Compound  System  Theory  Remark  Result
gas-phase reaction ZrCl4(PH3) → ZrCl4 + PH3  -  a collision-limit estimate on ωB97M(2)//PBE0-D3(BJ)  not checked against measurements  log10 k_∞ (s⁻¹), upper bound, 200 °C 12.3
the gas-phase reaction Ti(C5Me5)Br3 → Ti(C5Me5)Br2 + Br  -  a collision-limit estimate on r²SCAN-D4//PBE0-D3(BJ)  not checked against measurements; the functionals disagree widely  log10 k_∞ (s⁻¹), upper bound, 200 °C -18.5; log10 k_∞ (s⁻¹), upper bound, 300 °C -12.3; log10 k_∞ (s⁻¹), upper bound, 400 °C -8.0
gas-phase reaction Sb(NH2)3 → Sb(NH2)2 + NH2  -  a collision-limit estimate on r²SCAN-D4//PBE0-D3(BJ)  not checked against measurements  log10 k_∞ (s⁻¹), upper bound, 200 °C -11.4; log10 k_∞ (s⁻¹), upper bound, 300 °C -6.2; log10 k_∞ (s⁻¹), upper bound, 400 °C -2.6
gas-phase reaction Fe(CO)4(PMe3) → Fe(CO)4 + PMe3  -  a collision-limit estimate on ωB97M(2)//PBE0-D3(BJ)  not checked against measurements; far from the other functionals; a ground state's spin is unsure  log10 k_∞ (s⁻¹), upper bound, 200 °C -15.0; log10 k_∞ (s⁻¹), upper bound, 300 °C -8.8; log10 k_∞ (s⁻¹), upper bound, 400 °C -4.4
gas-phase reaction GaMe2(OiPr) → GaMe(OiPr) + Me  -  a collision-limit estimate on ωB97M-V//PBE0-D3(BJ)  not checked against measurements  log10 k_∞ (s⁻¹), upper bound, 200 °C -16.6; log10 k_∞ (s⁻¹), upper bound, 300 °C -10.5; log10 k_∞ (s⁻¹), upper bound, 400 °C -6.3
gas-phase reaction ZrBr(NMe2)3 → Zr(NMe2)3 + Br  -  a collision-limit estimate on ωB97M(2)//PBE0-D3(BJ)  not checked against measurements  log10 k_∞ (s⁻¹), upper bound, 200 °C -34.7; log10 k_∞ (s⁻¹), upper bound, 300 °C -25.6; log10 k_∞ (s⁻¹), upper bound, 400 °C -19.3
gas-phase reaction TiI2 → TiI + I  -  a collision-limit estimate on ωB97M-V//PBE0-D3(BJ)  not checked against measurements; unsure, as CCSD(T) disagrees  log10 k_∞ (s⁻¹), upper bound, 200 °C -20.8; log10 k_∞ (s⁻¹), upper bound, 300 °C -14.3; log10 k_∞ (s⁻¹), upper bound, 400 °C -9.8
gas-phase reaction La(SH)3 → La(SH)2 + SH  -  a collision-limit estimate on CCSD(T)//PBE0-D3(BJ)  not checked against measurements  log10 k_∞ (s⁻¹), upper bound, 200 °C -24.4; log10 k_∞ (s⁻¹), upper bound, 300 °C -16.9; log10 k_∞ (s⁻¹), upper bound, 400 °C -11.7
gas-phase reaction GaF3(SMe2) → GaF3 + Me2S  -  a collision-limit estimate on ωB97M-V//PBE0-D3(BJ)  not checked against measurements  log10 k_∞ (s⁻¹), upper bound, 200 °C 3.6; log10 k_∞ (s⁻¹), upper bound, 300 °C 6.0; log10 k_∞ (s⁻¹), upper bound, 400 °C 7.7
gas-phase reaction HfBr2 → HfBr + Br  -  a collision-limit estimate on ωB97M(2)//PBE0-D3(BJ)  not checked against measurements; spin-orbit coupling is treated only roughly  log10 k_∞ (s⁻¹), upper bound, 200 °C -34.4; log10 k_∞ (s⁻¹), upper bound, 300 °C -25.6; log10 k_∞ (s⁻¹), upper bound, 400 °C -19.3
the gas-phase reaction SnH3(NMe2) → SnH2(NMe2) + H  -  a collision-limit estimate on r²SCAN-D4//PBE0-D3(BJ)  not checked against measurements  log10 k_∞ (s⁻¹), upper bound, 200 °C -13.6; log10 k_∞ (s⁻¹), upper bound, 300 °C -8.3; log10 k_∞ (s⁻¹), upper bound, 400 °C -4.6
gas-phase reaction Se(NHtBu)2 → Se(NHtBu) + NHtBu  -  a collision-limit estimate on ωB97M(2)//PBE0-D3(BJ)  not checked against measurements  log10 k_∞ (s⁻¹), upper bound, 200 °C -2.6; log10 k_∞ (s⁻¹), upper bound, 300 °C 1.5; log10 k_∞ (s⁻¹), upper bound, 400 °C 4.4
gas-phase reaction SiH3I → SiH2I + H  -  a collision-limit estimate on ωB97M-V//PBE0-D3(BJ)  not checked against measurements  log10 k_∞ (s⁻¹), upper bound, 200 °C -24.4; log10 k_∞ (s⁻¹), upper bound, 300 °C -17.2; log10 k_∞ (s⁻¹), upper bound, 400 °C -12.0
gas-phase reaction NbCl4(OiPr) → NbCl4 + OiPr  -  a collision-limit estimate on r²SCAN-D4//PBE0-D3(BJ)  not checked against measurements  log10 k_∞ (s⁻¹), upper bound, 200 °C -16.9; log10 k_∞ (s⁻¹), upper bound, 300 °C -10.5; log10 k_∞ (s⁻¹), upper bound, 400 °C -6.0
gas-phase reaction Sb(CF3)3 → Sb(CF3)2 + CF3  -  a collision-limit estimate on CCSD(T)//PBE0-D3(BJ)  not checked against measurements  log10 k_∞ (s⁻¹), upper bound, 200 °C -5.3; log10 k_∞ (s⁻¹), upper bound, 300 °C -0.9; log10 k_∞ (s⁻¹), upper bound, 400 °C 2.1
gas-phase reaction Si(SiMe3)Cl3 → SiCl3 + SiMe3  -  a collision-limit estimate on ωB97M-V//PBE0-D3(BJ)  not checked against measurements  log10 k_∞ (s⁻¹), upper bound, 200 °C -19.6; log10 k_∞ (s⁻¹), upper bound, 300 °C -12.8; log10 k_∞ (s⁻¹), upper bound, 400 °C -7.9
gas-phase reaction TaCl4(OPh) → TaCl4 + OPh  -  a collision-limit estimate on PBE0-D3(BJ)  not checked against measurements  log10 k_∞ (s⁻¹), upper bound, 200 °C -14.3; log10 k_∞ (s⁻¹), upper bound, 300 °C -8.4; log10 k_∞ (s⁻¹), upper bound, 400 °C -4.2
the gas-phase reaction MoCl3(NH2)2 → MoCl2(NH2)2 + Cl  -  a collision-limit estimate on ωB97M(2)//PBE0-D3(BJ)  not checked against measurements  log10 k_∞ (s⁻¹), upper bound, 200 °C -14.0; log10 k_∞ (s⁻¹), upper bound, 300 °C -8.5; log10 k_∞ (s⁻¹), upper bound, 400 °C -4.6
the gas-phase reaction SnCl3(NH2) → SnCl3 + NH2  -  a collision-limit estimate on ωB97M-V//PBE0-D3(BJ)  not checked against measurements  log10 k_∞ (s⁻¹), upper bound, 200 °C -15.1; log10 k_∞ (s⁻¹), upper bound, 300 °C -9.3; log10 k_∞ (s⁻¹), upper bound, 400 °C -5.3
the gas-phase reaction GaMe3(thf) → GaMe3 + THF  thf: tetrahydrofuran  a collision-limit estimate on PBE0-D3(BJ)  not checked against measurements; at the collision or kT/h limit  log10 k_∞ (s⁻¹), upper bound, 300 °C 13.1
the gas-phase reaction SbBr → Sb + Br  -  a collision-limit estimate on PBE0-D3(BJ)  not checked against measurements  log10 k_∞ (s⁻¹), upper bound, 200 °C -14.4; log10 k_∞ (s⁻¹), upper bound, 300 °C -9.4; log10 k_∞ (s⁻¹), upper bound, 400 °C -5.9
gas-phase reaction ZrCl4(py) → ZrCl4 + pyridine  py: pyridine  a collision-limit estimate on CCSD(T)//PBE0-D3(BJ)  not checked against measurements  log10 k_∞ (s⁻¹), upper bound, 200 °C 7.0; log10 k_∞ (s⁻¹), upper bound, 300 °C 8.9; log10 k_∞ (s⁻¹), upper bound, 400 °C 10.2
gas-phase reaction NHCl2 → NHCl + Cl  -  a collision-limit estimate on r²SCAN-D4//PBE0-D3(BJ)  not checked against measurements  log10 k_∞ (s⁻¹), upper bound, 200 °C -3.8; log10 k_∞ (s⁻¹), upper bound, 300 °C -0.2; log10 k_∞ (s⁻¹), upper bound, 400 °C 2.3
gas-phase reaction Ir(nacnac)3 → Ir(nacnac)2 + nacnac  nacnac: N,N'-dimethyl-2,4-pentanediiminato  a collision-limit estimate on ωB97M(2)//PBE0-D3(BJ)  not checked against measurements  log10 k_∞ (s⁻¹), upper bound, 200 °C -18.6; log10 k_∞ (s⁻¹), upper bound, 300 °C -11.3; log10 k_∞ (s⁻¹), upper bound, 400 °C -6.1